[HISS] CoSeBr in Pmmn, freestanding sheet, 2L (remark: doubtful: the run may have ended in a false, metastable or unconverged electronic or spin state): net magnetic moment = 0.03 μB per atom
[LDA] ordered YSc0.5Al0.5N2 in I-4, neutral Sc-on-Al antisite (Sc_Al), 40-atom supercell, referenced to the pure elements (remark: doubtful: it includes the strain energy of another functional's geometry): formation energy = -1.33 eV
[LDA] (11-20) TlBaAs surface in P3m1, 11.5 Å slab: electron affinity = 3.23 eV
[PET-OMat-S (machine-learned potential)] (101) AgPd4Ca5 surface in P4/mmm, 3.4 Å slab: surface energy = 0.83 J/m²
[HISS] Al3V4 in I4/mmm: calculated band gap = 0.00 eV
[PET-OMat-S (machine-learned potential)] InAu2Ca in P6_3/mmc, substitutional Ga impurity at the In site (Ga_In), 1 out of 8: substitution energy = 0.15 eV
[LDA] Pd2CuIn4 in R-3m, neutral In vacancy (6-fold site), 28-atom cell, from the pure elements (remark: doubtful: it includes the strain energy of another functional's geometry): formation energy = 2.48 eV
[PBEsol] Fe2Ir9Ni in P4/mmm, neutral Ni vacancy, 48-atom cell, from the pure elements (remark: doubtful: the cells may be in different spin or electronic states, so their differences needn't come from the stated change): formation energy = 1.81 eV
[PBEsol] Ba2LaAcO4I2 in Amm2: transverse speed of sound in a polycrystal = 1.741 km/s, elastic Debye temperature = 196.0 K
[r2SCAN+D3(BJ)] ZrSe3 (zirconium triselenide) in P2_1/m, substitutional Li impurity at the Se site (Li_Se) (site 2 of 3), 1 out of 24: lattice constant a = 5.308 Å, lattice constant b = 3.760 Å, lattice constant c = 9.545 Å, mean distance from the doped site to its nearest neighbour = 2.513 Å, change in volume per atom = -1.515 %
[SevenNet-l3i5 (machine-learned potential)] CuAu3 in Pmmn, substitutional Ag impurity at the Au site (Ag_Au) (site 2 of 2), 1 out of 24: substitution energy = 0.04 eV
[r2SCAN] Fe2SN3 in Pm (remark: doubtful: the cell isn't fully relaxed): energy of mixing from FeN2 and FeS2 in the Pnnm structure = 207.5 meV/atom, Poisson's ratio (Hill average) = 0.218, longitudinal speed of sound in a polycrystal = 7.944 km/s, transverse speed of sound in a polycrystal = 4.770 km/s, elastic Debye temperature = 750.6 K